Simulation summary

Compound; Space group; Theory; Resistivity times mean free path along worst axis [×10⁻¹⁶ Ω m²]
DyNiP; P6₃/mmc, #194; r²SCAN; 19.3
Na₃PtSb₂; Immm, #71; r2SCAN+rVV10; 121
Sr₁₂RhPd₆; R3̄, #148; r²SCAN; 51.0
BaSrPd; P3m1; r2SCAN+rVV10; 55.8